Task: estimate the r2SCAN result for Ba2Pt9Ag2Zn6 in R-3m.
Answer: modulus of rigidity (G) 50 GPa and elastic modulus 134 GPa

Q: What does PBE give for LiBC in P63/mmc?
A: The modulus of rigidity (G) is 130.1 GPa and the elastic modulus is 304 GPa.

Task: estimate the PBE result for Ti4Nb3Sn in P4/mmm, No. 123.
Answer: modulus of rigidity (G) 35 GPa and elastic modulus 97 GPa

Q: What does r²SCAN+rVV10 give for MnFeO3(OH) in C2/m?
A: The modulus of rigidity (G) is 124 GPa and the elastic modulus is 308 GPa.

Q: What does r2SCAN give for Pa4VS5 in R-3m, No. 166?
A: The modulus of rigidity (G) is 45 GPa and the elastic modulus is 119 GPa.

Q: What does r2SCAN give for V3BN in Cmcm, No. 63?
A: The modulus of rigidity (G) is 183 GPa and the elastic modulus is 452 GPa.

Task: estimate the r2SCAN result for MnB4 in Pnnm.
Answer: modulus of rigidity (G) 263.3 GPa and elastic modulus 601 GPa

Q: What does r²SCAN+U give for Mn3SiO8 in P2, No. 3?
A: The modulus of rigidity (G) is 163.7 GPa and the elastic modulus is 404 GPa.

Task: estimate the PBE result for Ru2AlSi in Fm-3m, No. 225.
Answer: modulus of rigidity (G) 110 GPa and elastic modulus 285 GPa

Q: What does r2SCAN give for NiAs-type BaO in P63/mmc, No. 194?
A: The modulus of rigidity (G) is 30 GPa and the elastic modulus is 79 GPa.
Experimentally, BaO (rock salt, Fm-3m) has a shear modulus of 36.7 GPa (280 K, adiabatic, Hill average of single-crystal constants, ultrasonic pulse).

Q: What does r2SCAN give for CeOs5B3 in Pm, No. 6?
A: The modulus of rigidity (G) is 119 GPa and the elastic modulus is 311 GPa.

Q: What does PBE give for stannite-type Cu2CoSiS4?
A: The modulus of rigidity (G) is 36 GPa and the elastic modulus is 94 GPa.

Task: estimate the r2SCAN result for La4ZrSnSb4 in I4/m, No. 87.
Answer: modulus of rigidity (G) 32 GPa and elastic modulus 82 GPa

Task: estimate the r2SCAN result for Pd6PtCd2Tl in Cmmm, No. 65 (no spin).
Answer: modulus of rigidity (G) 34 GPa and elastic modulus 95 GPa

Q: What does r2SCAN give for Sc2Pt2Pb in P4/mbm, No. 127?
A: The modulus of rigidity (G) is 42 GPa and the elastic modulus is 113 GPa.

Task: estimate the r²SCAN+rVV10 result for K2SrCdBi2 in Pmc21, No. 26.
Answer: modulus of rigidity (G) 15 GPa and elastic modulus 36 GPa